First-principles data

[r2SCAN] yttrium boride (YB₁₂) (Fm3̄m, no. 225), copper dissolved at low concentration (remark: it replaces Y): ΔH_soln (at solute saturation) = 2.71 eV, ΔV on adding the solute = -1.1 Å³ per solute atom, strongest solute–vacancy binding energy among neighboring sites = 0.66 eV
[r²SCAN+rVV10 with HSE06 band edges] rock-salt PbS, substitutional P on the S site, under the most favorable growth conditions for the defect: formation energy with the Fermi level at midgap = 0.29 eV
[r2SCAN] cubic Nb₃Sn(100) surface, a half-occupied layer of Nb termination above Nb₂Sn: surface energy per unit area = 2.05 J m⁻²
[r2SCAN] zinc selenide (ZnSe) (R3m, no. 160), (112̄0) surface plane, ZnSe termination above ZnSe: surface energy per unit area = 0.41 J m⁻²; vs lab value: ZnSe (F-43m): surface energy = 0.6 J/m² ((110) face, fracture energy, fracture experiments)